- NbAs (I41md), free-standing 1.77 nm thick (001) film, 12 atomic layers, unlike faces with the top one Nb-terminated, with 8.3 F atoms/nm² adsorbed in an ordered layer on the top face, 300 K, current along the more conductive in-plane <100> axis: DFT-r2SCAN (remark: not checked against measurements) ballistic conductance divided by width (Gb/W) 7.67 G₀/nm, Sharvin conductance per unit cross section GSh/A 0.336 ×10¹⁵ S/m², Sharvin conductance per unit area relative to the bulk value 6.66, σ/σ_bulk in the constant relaxation time approximation with τ = τ_bulk 5.59
- initially bare amorphous InGaZnO4, after replacing 7.7 O per nm² by 2 F each, 1.16 nm² cell: HSE06//r2SCAN+rVV10 (remark: a rebuilt layer, which a real surface needn't reach; one patch of a glass that a learned potential made) HOMO level of the slab's upper half relative to vacuum -9.29 eV, lowest empty level of the top half of the slab, measured from vacuum -4.71 eV
- α-cristobalite SiO2(101) with 4.9 Q³ silanols/nm², O atom (in C10H25HfN2O; bonded to C and Hf; accepting an H bond from O) of the adsorbed product of the step O-Hf(NEtMe)3* + tBuOH → O-Hf(NEtMe)2(OtBu)* + HNEtMe (earlier: Hf(NEtMe)4 binds at O-H and loses NEtMe as HNEtMe), coverage 0.61 × 10¹⁴ cm⁻²: PBEsol ΔSCF on r2SCAN+rVV10 geometries (remark: its lab check passed, but had no case like this; the product may have lower forms) O 1s binding energy (referenced to the vacuum level of the adsorbate-free surface, calibrated to one measured line) 536.42 eV, oxygen 1s core-electron binding energy shift (ΔCEBE) from the same level in the substrate -1.52 eV
- slab model of the tetragonal HfO2 (101) surface (P42/nmc, free-standing, 5 cation layers), Miller indices referred to a 3.6 × 3.6 × 5.2 Å cell, 4 H2O adsorbed per 45 Å² surface cell on each side: r2SCAN+rVV10 (remark: not checked against measurements) parent bulk phase energy with the monoclinic (P21/c) bulk set to zero 127.8 meV per cation
- porous organosilica glass (SiCOH) with Me/Si = 2/3 (simulation cell: Si27C18O45H54), one NH3 molecule, saddle-point configuration at the limiting constriction of one cell, centered 1.95 Å from the nearest atom of the unperturbed glass matrix, minimum contact distance 2.35 Å (H to H): r2SCAN+rVV10 (remark: the glass is a bond-switching model; what the saddle joins is unconfirmed; one of the path's saddles is unconfirmed, so the barrier may be too low; a lower path may be missing) ω_harm of the guest (highest mode, fixed host) 3570 cm⁻¹, 2nd highest harmonic normal-mode frequency of the gas species with the glass network fixed 3570 cm⁻¹, 3rd highest harmonic frequency of the guest (host atoms fixed) 3450 cm⁻¹, 4th highest harmonic frequency of the guest (host atoms fixed) 1650 cm⁻¹, 5th highest harmonic frequency of the guest (host atoms fixed) 1640 cm⁻¹, 6th highest harmonic frequency of the guest (host atoms fixed) 1030 cm⁻¹
- polar dissociation of an isolated PdCl2 molecule to PdCl⁺ and Cl⁻ by electron impact: r2SCAN-D4//ωB97X-D3(BJ) (remark: not checked against measurements) thermochemical reaction threshold ΔE(0 K) 8.70 eV
- gaseous BMe2(OH), name: hydroxydimethylborane: ωB97M-V without VV10//ωB97X-D3(BJ) (remark: not checked against measurements) isotropic static electronic polarizability 6.72 Å³
- monoclinic P2 Pt5 (No. 15), crystal structure from r²SCAN, cell edges b, c, a in order of increasing length: r2SCAN + Boltzmann transport with a constant relaxation time (remark: this method missed its lab check on Hall coefficients for a constant mean free path; a component's sign depends on the scattering that is assumed) orientation-averaged normal Hall coefficient at 295 K (low field, negative for n-type conduction) 1.83 ×10⁻¹⁰ m³/C
- diamond cubic Si, aluminum-indium pair (Al(Si)–In(Si)), charge -1, spin 1/2, about C3v symmetry, nucleus: Si with 3 Si at 2.33 to 2.34 Å and 1 In at 2.52 Å, 4.17 Å from the atom with the most spin, mean of 3 alike: PBEsol on HSE06 geometries net unpaired spin inside the atomic Voronoi polyhedron 0.033 electrons
- beta-Si3N4 (No. 176), mercury-on-silicon substitution (Hg(Si)), net magnetization 1 μB (q = -1), 0 μB (q = -2): HISS + one-dimensional multiphonon theory with HSE06 coupling (remark: from an extrapolated curve; other routes probably dominate; such values missed their lab check badly, and real capture can be far faster) direct multiphonon hole capture cross-section at 300 K, charge state -2 7.5e-19 cm²
- cubic Al (No. 225), freestanding 1.84-nm-thick (111)-oriented thin film, 8-atomic-layer-thick film: PBEsol on rescaled r2SCAN geometries (remark: this method missed its lab check on elements' work functions) work function 4.14 eV
- the gas-phase reaction ReF → Re + F: a collision-limit estimate on r2SCAN-D4//PBE0-D3(BJ) (remark: not checked against measurements; a ground state's spin is unsure) common logarithm of an upper bound on the high-pressure-limit rate constant in s⁻¹ at 200 °C -32.6, common logarithm of an upper bound on the high-pressure-limit rate constant in s⁻¹ at 300 °C -24.3, common logarithm of an upper bound on the high-pressure-limit rate constant in s⁻¹ at 400 °C -18.5
- orthorhombic C1 N4 Si2 (No. 41), sulfur-on-nitrogen substitution (S(N)), lattice site of multiplicity 8 and Wyckoff letter b, bonded to 1 C, bond lengths averaging 1.21 Å: DFT-HSE06 (remark: this method missed its lab check on levels) emission linewidth at 300 K for electron capture by the +1 charge state 0.94 eV
- lone Ru atom on a substrate-free pristine GaS single layer: rev-vdW-DF2 on r2SCAN+rVV10 geometries (remark: the same calculation in r2SCAN+rVV10 missed its lab check; the highest hop lies on one face, not in the crossing) saddle-point energy for permeation relative to the free atom -1.86 eV
- Mo interstitial in hydrogenated amorphous silicon (a-Si:H, 10 at.% H), charge state +2, EF at midgap, averaged over the lowest-energy site of each cell: HSE06 on r2SCAN geometries (remark: not checked against measurements; a learned potential made the glass; charge or spin leaves the guest in some cells; the glass settled further in some cells) solution energy relative to a free Mo atom -4.18 eV
- aqueous reaction H3PO4 + [Si(OH)3(OB(OH)3)]⁻ → Si(OH)3(OP(O)(OH)2) + [B(OH)4]⁻, 1 M in pure H2O, no dissociation, no explicit solvent waters: ωB97M-V/C-PCM//B3LYP-D4 (remark: checked against only a few measurements) change in Gibbs energy on reaction at 25 °C 25.3 kJ/mol
- SiI adsorbed on Si-terminated tetragonal WSi2(112): rev-vdW-DF2 q_ads (Bader) -0.08 e, work function shift on adsorption at 1 adsorbate per 1.24 nm² 0.04 eV, highest adsorbate normal-mode frequency (harmonic approximation) 439 cm⁻¹
- (0001)-oriented α-Al2O3 with its surface hydroxylated to 15.3 bridging OH per nm², O atom (bonded to W) of intact adsorbed WOF4, coverage 0.73 × 10¹⁴ cm⁻²: r2SCAN+rVV10 interatomic distance between bonded O and W atoms 1.68 Å, height relative to the topmost heavy atom of the surface before adsorption 4.3 Å
- amorphous In-Zn oxide (In:Zn = 1:3), Zn atom (bonded to 5 O at 1.95 to 2.43 Å), defect-free, quenched sample 2: HSE06 on r2SCAN geometries (remark: such values missed their lab check; a learned potential made the glass) ⁶⁷Zn quadrupolar coupling constant C_Q 27.5 MHz
- wurtzite ZnO, silver interstitial defect (Ag(i)): DFT-HSE06 (remark: a lower state may be missing; this method missed its lab check) highest thermodynamically stable charge state 1 e, q_min (lowest stable charge state) 0.00 e
- monoclinic ZrO2 (P21/c), C on O's site next to C on O's site, charge +2, on the O site with 3 Zr at 2.05 to 2.16 Å, atom: C with 1 C at 1.25 Å and 3 Zr at 2.38 to 2.72 Å, part of the defect: DFT-r2SCAN C Bader charge q (ground state) -0.50 e
- the gas-phase ion-pair formation e⁻ + ReO3Br → ReO2Br⁺ + O⁻ + e⁻: PBE0-D3(BJ)//ωB97X-D3(BJ) (remark: not checked against measurements) thermochemical reaction threshold ΔE(0 K) 14.10 eV
- wurtzite InN, tin-on-indium substitution (Sn(In)), Δμ_Sn = 0 eV, Δμ_In = 0 eV, relative to the elemental phases: r2SCAN with HSE06 band edges + a hydrogenic model with r2SCAN's band mass (remark: an unsure finite-size correction; not checked against measurements) formation energy in the 0 charge state with the Fermi level at the valence band maximum -0.76 eV
- interstitial F in a stack of orthorhombic Hf0.5Zr0.5O2 between TiN(111) electrodes, separation of 1.1 Å from the electrode's top atomic plane facing interface 1, areal concentration 6.3×10¹³ cm⁻²: LAK (remark: one site in one model; not checked against measurements) E^f at EF of the metal electrode, vs. F2 molecules -4.79 eV
- gas-phase dissociative ionization e⁻ + HfCp(OMe)3 → Hf(OMe)3 + Cp⁺ + 2 e⁻: PBE0-D3(BJ)//ωB97X-D3(BJ) (remark: not checked against measurements) thermochemical reaction threshold ΔE(0 K) 12.30 eV
- amorphous In-Ga-Zn-O (In:Ga:Zn = 3:1:1), O atom (bonded to 3 In and 1 Zn at 1.93 to 2.24 Å), defect-free, melt-quenched sample 2: LAK on r2SCAN geometries (remark: such values missed their lab check; a learned potential made the glass) C_Q(¹⁷O) 3.35 MHz
- 4H-SiC, boron-carbon pair (B(Si)–C(i)), 4H polytype, charge 0, spin 1/2, on the hexagonal site of Si, about Cs symmetry, nucleus: C with 4 Si at 1.87 to 1.89 Å, 4.29 Å from the atom with the most spin, mean of 2 alike: PBEsol on HSE06 geometries ¹³C isotropic hyperfine parameter a_iso 12.5 MHz, b(¹³C) (where A∥ = a + 2b) 1.27 MHz, net unpaired spin inside the atomic Voronoi polyhedron 0.013 electrons
- bare Cu(111) vs. methylated a-SiO2 as a SiOCH model (2.8 nm⁻² Si-CH3, 1.4 nm⁻² OH), initial uptake of RuO4 after the inhibitor (dimethylamino)trimethylsilane (100 Pa; a full layer wherever it stays), precursor supplied at 10 Pa: transition-state theory on optB88-vdW//r2SCAN+rVV10 (no better than guessing on published processes) (remark: r2SCAN+rVV10 missed its lab check on sticking probabilities; first steps on ideal surfaces, not a film's selectivity; one patch of a glass that a learned potential made; the limits are for a further step that takes 1 s or no time; the slab may have a lower form; this approach missed its lab check on selectivity; uptake on Cu(111) may be too high; uptake on SiOCH is rough) lower limit of log10 of the uptake-rate ratio Cu(111)/SiOCH at 350 °C 9.2, upper limit of log10(R_Cu(111)/R_SiOCH) for uptake at 350 °C 11.9
- the reaction Mo(PhEt)2* → Mo(PhEt)* + PhEt* on Mo(110) precovered with 9.1 H per nm², 1.75 nm² cell, PhEt: ethylbenzene: RPBE//rev-vdW-DF2 (remark: the path may rise further; any barrier to entering the layer is left out; only an estimate, as no saddle converged) apparent activation energy relative to the gas-phase reactant 1.82 eV
- HF-assisted oxidation by H2O2 in water of the Si-Ge bond in a SiH2(GeH3)-GeH3 cluster representing SiGe, one-step oxidation mechanism, with 3 additional explicit waters, etchant as a preformed complex at 1 M: r2SCAN-D4/SMD//B3LYP-D4 (remark: this method missed its lab check) ΔG of the reactant complex vs. separated reactants (25 °C) 28.3 kJ/mol, Gibbs energy of the transition state relative to the separated reactants (Si-O forms, Ge-O forms, Si-Ge breaks, O-O breaks and 4 H transfers, 25 °C) 81.1 kJ/mol, relative Gibbs energy of the post-reaction complex (25 °C, separated reactants as zero) -394.8 kJ/mol
- inward transport of oxygen atoms at the (100)-oriented copper surface, 1.7 O/nm², most stable surface site → most stable subsurface site within the top 2.15 Å: r2SCAN+rVV10 + harmonic transition-state theory on rescaled rev-vdW-DF2 geometries and vibrations base-10 logarithm of the rate constant in s⁻¹ at 200 °C -15.3, base-10 logarithm of the rate constant in s⁻¹ at 300 °C -10.4, base-10 logarithm of the rate constant in s⁻¹ at 400 °C -7.0
- MoOCl4(a) → MoOCl3(a) + Cl(a) on the Si-terminated (110) face of Mo3Si: optB88-vdW//rev-vdW-DF2 (remark: this method puts whole depositions too far uphill) surface reaction energy ΔE, each adsorbate in its own cell -0.39 eV